Computed values

formula & space group & case & functional & remark & result \\
\hline
TaIrAl & P-62m & - & WC & - & electronic density of states near the Fermi level (within about 0.2 eV) 0.392 states/eV per atom \\
tetragonal ordered NaBr$_{0.5}$Cl$_{0.5}$ & #123 & (1,1) superlattice & r²SCAN & - & orientation-averaged phonon thermal conductivity at 300 K 2.427 W/m·K; basal-plane (⊥ c) lattice thermal conductivity at T = 300 K 2.603 W/m·K; lattice thermal conductivity κ$_L$ along c at 300 K 2.074 W/m·K; isotopically pure lattice thermal conductivity κ$_{pure}$ at 300 K, averaged over x, y and z 2.438 W/m·K \\
rhombohedral GaB$_3$N$_3$As & #160 & - & PBEsol & - & ΔH$_f$ -0.32 eV per atom \\
monoclinic Zn-In-Cd compound ZnInCd$_3$ & #8 & - & HSE06 & - & ΔH$_f$ 0.09 eV per atom \\
rhombohedral La-Pd-Al compound LaPd$_2$Al & #166 & - & r²SCAN & - & electronic density of states near the Fermi level (within about 0.2 eV) 0.523 states/eV per atom; average Fermi velocity 5.475 10⁵ m/s; polarization-averaged intraband plasma energy 5.240 eV; basal-plane Drude plasma energy ħω_p 5.829 eV; ω$_p$ ∥ c 3.796 eV; directionally averaged resistivity–mean free path product 12.24 10⁻¹⁶ Ω m² \\
tetragonal lead silver oxide PbAgO$_2$ & #123 & - & r²SCAN & - & bulk modulus B 110 GPa \\
orthorhombic ordered In$_{0.25}$Ga$_{0.75}$P$_{0.75}$As$_{0.25}$ & #38 & +1% strain along [001], no Poisson relaxation & HSE06 & - & minimum optical phonon frequency ω$_{min}$ at the Γ point (imaginary modes negative) 63.40 cm^-1 \\
hexagonal Ca$_2$Rh$_6$GaSnGe$_2$ & #187 & - & rev-vdW-DF2 & doubtful: the cell and its end members may not have kept one structure & mixing enthalpy with respect to P$\bar{6}$m2 CaRh$_3$GaGe and P$\bar{6}$m2 CaRh$_3$SnGe 8.078 meV atom⁻¹ \\
monoclinic hafnium titanium tungsten silicide HfTiWSi$_6$ & #3 & - & PBEsol & without LO-TO splitting & highest phonon wavenumber at q = 0 (without LO–TO splitting) 415 cm^-1 \\
V3Ag & Cmmm & - & PBEsol & - & minimum optical phonon frequency ω$_{min}$ at the Γ point (imaginary modes negative) 35.54 cm^-1; electron-phonon coupling parameter 0.852; 300 K electron mean free path 2.744 nm \\
cubic platinum nickel silicide PtNiSi & #216 & in the PtPdSi lattice & PBEsol & doubtful & net spin moment 0.00 μ_B/atom \\
hexagonal zirconium platinum silicide ZrPt$_6$Si$_4$ & #187 & - & AM05 & doubtful: the average over energy may be far from the value at the Fermi level itself, and can even change the other way & electronic density of states near the Fermi level (within about 0.4 eV) 0.359 states/eV per atom \\